According to PBEsol, vacancy-compensated Zn-doped Pca2₁ ZrO2, Zn on 3.12% of cation sites and vacancies on 1.56% of O sites (film orientation (001), biaxial strain +2%, one Zr31ZnO63 SQS, switching path: uniform, via tetragonal) (remark: not checked against measurements; the tetragonal structure is no minimum here, so the path may pass by others) has an energy of the reversed state relative to the start, with the dopants left in place of 6.5 meV per formula unit and a spontaneous polarization (half the charge switched along c) of 42.2 μC/cm².
At the PBEsol level, the band of the Si-Cl stretch of Cl bonded to Si (one mode per cell) at the reacting site after the step O-H* + SiMe3Cl → O-SiMe2Cl* + CH4 on amorphous SiO2 with 4.1 OH per nm² (1.5 nm² cell) (remark: not checked against measurements; one small patch, and a learned potential made the glass; the product may have lower forms; less sure, as it couples to atoms that were held) shows an infrared intensity (per cell, field normal to the surface) of 1.1 km/mol.